Simulation summary

Crystal; Symmetry; Case; Theory; Density of states within about 0.4 eV of the Fermi energy [states/eV per atom]
rhombohedral AuPd2RhMg4; R-3m; V_Au^0 center, periodic cell with 32 atoms; HSE; 0.312
La2ZnO2; I4/mmm; -; HSE12s; 0.447